Computed values

compound  symmetry  case  theory  remark  work function φ [eV]
CrFeSi  F-43m  (110) surface, 5.6 Å film  DFT (LDA)  doubtful  5.0
Ca3Pd2Sn3  No. 12  (010) surface plane, 4.6 Å film  BEEF-vdW  -  3.7
Ta2Co3Cu3  No. 8  (010) surface plane, 9.0 Å film  HISS  -  4.5
Y3Pd2Sn3  No. 189  (10-10) surface plane, 19.6 Å film  vdW-DF2  -  4.0
AuAgIn  No. 107  (100) surface plane, 10.7 Å film  hybrid DFT (HSE06)  -  4.3
TiMoSi4  No. 12  (110) surface plane, 10.1 Å film  hybrid DFT (HSE06)  -  4.0
Ti5In2Sb  I4/mmm  (100) surface, 8.3 Å film  DFT (r2SCAN)  -  4.1
Nb3WSe8  -  two-dimensional (2D) nanosheet  HSE12  -  5.7
HfTiCu3  No. 129  (100) surface plane, 9.5 Å film  r2SCAN+SOC  -  3.9
V4Rh  C2/m  (001) surface, 7.9 Å film  rev-vdW-DF2  -  4.1
Ta3TiC4  No. 166  (11-20) surface plane, 7.8 Å film  optPBE-vdW  -  4.2
Ge9C  No. 160  (11-20) surface plane, 7.8 Å film  vdW-DF3-opt2  -  4.7
trititanium aluminide (Ti3Al)  No. 139  (100) surface plane, 7.9 Å film  HSE12s  -  3.9
LaNiSiN  No. 129  (100) surface plane, 7.6 Å film  BEEF-vdW  -  3.3
HfTeHI  No. 160  two-dimensional (2D) nanosheet, 3 layers  SCAN  doubtful  2.5
LaOsGe3  I4mm  (100) surface, 13.2 Å film  DFT (r2SCAN)  -  4.2
MgSnP  -  slab model of the (10-11) surface, about 8 Å thick (on the ordered crystal's own axes), with Ge for the outermost Sn  DFT-PBEsol  -  4.2
B2 ScZn  Pm-3m  (110) surface, 4.7 Å film  DFT-PBEsol  -  3.8
ScRuIn  No. 107  (110) surface plane, 9.5 Å film  hybrid DFT (HSE06)  doubtful  4.1
Mg3Y3Pt2Al  No. 189  (10-10) surface plane, 19.3 Å film  hybrid DFT (HSE06)  -  3.2
MoRu3Al2  No. 123  (110) surface plane, 8.4 Å film  hybrid DFT (HSE06)  -  4.8
Y3Ru2Ge4  C2/m  (010) surface, 8.6 Å film  vdW-DF  -  3.6
LaCu2GaGe  No. 129  (100) surface plane, 6.3 Å film  DFT-PBEsol  -  3.7
MoReS3Se  P2/m  sheet, 1 layer  DFT (LDA)  doubtful  4.8
MgScNi  No. 189  (10-10) surface plane, 12.1 Å film  optPBE-vdW  -  3.6
WNi2  -  slab model of the (110) surface, about 11 Å thick ({111} on the underlying cubic axes), with Pd for the outermost Ni  AM05  -  5.1
NbCu2  I4/mmm  (100) surface, 5.4 Å film  hybrid DFT (HSE06)  -  4.2
TaVGe  No. 129  (100) surface plane, 3.6 Å film  DFT-PBEsol  -  4.3
YbRu2Ge2  No. 139  (100) surface plane, 10.5 Å film  DFT (LDA)  -  4.5
DyAl  -  slab model of the (110) surface, about 10 Å thick, with Lu for the outermost Dy  DFT-PBEsol  -  3.8
Fe7Co  No. 187  (11-20) surface plane, 3.6 Å film  hybrid DFT (HSE06)  doubtful: the cells may differ in a second way, such as a distortion that only some of them made, so their differences needn't come from the stated change  3.7
V3Mo3Al  No. 2  (100) surface plane, 10.2 Å film  HSE12  -  4.4